Crystal, Space group, Case, Functional, Result
Al5P2AsSb2, R3m, -1% (0001) biaxial strain, r²SCAN, total energy per atom referenced to zero strain 2.389 meV/atom; average of the two in-plane principal stresses (tension taken as positive) -1.592 GPa
Al3P2Sb, I-4m2, "(001) plane strained biaxially by +2%, remaining dimensions unchanged", SOGGA, total energy per atom referenced to zero strain 9.105 meV/atom; average of the two in-plane principal stresses (tension taken as positive) 3.108 GPa
In4AlPAs4, R3m, uniaxially strained by -2% along [11-20], PET-OMat-S (machine-learned potential), "total energy per atom referenced to zero strain 2.684 meV/atom; uniaxial stress (+ tensile, − compressive) -1.563 GPa"
CdI2-type SiS2, -, sheared by +2.4% between the [11-20] and [0001] axes, rev-vdW-DF2, total energy per atom referenced to zero strain 0.340 meV/atom; shear stress 0.246 GPa
LaYO3, P-3m1, uniaxially strained by -1% along [0001], r²SCAN, "total energy per atom referenced to zero strain 0.586 meV/atom; uniaxial stress (+ tensile, − compressive) -1.090 GPa"
MgTe, Fm-3m, +1.5% (111) biaxial strain, vdW-DF3-opt1, total energy per atom referenced to zero strain 3.622 meV/atom; average of the two in-plane principal stresses (tension taken as positive) 1.458 GPa
3R-ZnIn2S4, -, "(0001) plane strained biaxially by +1.5%, remaining dimensions unchanged", rVV10, total energy per atom referenced to zero strain 4.424 meV/atom; average of the two in-plane principal stresses (tension taken as positive) 1.921 GPa
Ca3WO6, C2/m, uniaxially strained by +1.5% along [100], r²SCAN, "total energy per atom referenced to zero strain 1.786 meV/atom; uniaxial stress (+ tensile, − compressive) 2.900 GPa"